Calculated properties

With HSE, we obtain for triclinic C7H7ClN2 (P-1, triclinic) a computed band gap Eg of 4.47 eV. Calculations on monoclinic Ca2Rh2Sn3 (C2/m, monoclinic) with r²SCAN yield a Drude plasma frequency of 3.82 eV, a root-mean-square Fermi velocity of 5.35 ×10⁵ m/s, a ρ·λ of 20.0 ×10⁻¹⁶ Ω m², a minimum plasma frequency of 3.36 eV, a highest plasma frequency ωp in any direction of 4.28 eV and a ρλ product along the best axis of 16.6 ×10⁻¹⁶ Ω m². With r²SCAN, we obtain for Mo5NiIr4 (P4/mmm) a Drude plasma frequency of 6.23 eV, a root-mean-square Fermi velocity of 5.84 ×10⁵ m/s, a ρ·λ of 8.34 ×10⁻¹⁶ Ω m², a minimum plasma frequency of 4.22 eV, a highest plasma frequency ωp in any direction of 7.03 eV and a ρλ product along the best axis of 6.57 ×10⁻¹⁶ Ω m². With r²SCAN+U, we obtain for monoclinic ZnNiAs2O7 (P21/c, monoclinic) a hole effective mass at 9° from the a axis of 5.4 mₑ, a hole effective mass along the b axis of 5.7 mₑ and a hole effective mass at 9° from the c* axis of 15 mₑ. With r²SCAN, we obtain for CaScZrIr2 (I-4m2) an ε1 at 633 nm of 3.9 and an absorptive part ε2 of the complex permittivity for 633 nm light of 19. Calculations on tetragonal LaPtAuCd2 (I4mm, tetragonal) with r²SCAN yield a Drude plasma frequency of 4.68 eV, a root-mean-square Fermi velocity of 6.16 ×10⁵ m/s, a ρ·λ of 14.5 ×10⁻¹⁶ Ω m², a minimum plasma frequency of 4.54 eV, a highest plasma frequency ωp in any direction of 4.75 eV and a ρλ product along the best axis of 13.8 ×10⁻¹⁶ Ω m². Calculations on monoclinic YC2 (C2/m, monoclinic) with r²SCAN yield an electronic density of states at the Fermi level N(EF) of 0.088 per eV per atom. With r²SCAN, we obtain for rhombohedral Sc8P3OS4 (R-3m, rhombohedral) a Sc 3d orbital occupancy per atom of 1.8, a barycentre of the filled part of the Sc 3d band referenced to the Fermi energy of -3.41 eV, a P 3p orbital occupancy per atom of 4.0, a barycentre of the filled part of the P 3p band referenced to the Fermi energy of -3.75 eV, an O 2p orbital occupancy per atom of 5.0 and a barycentre of the filled part of the O 2p band referenced to the Fermi energy of -5.74 eV.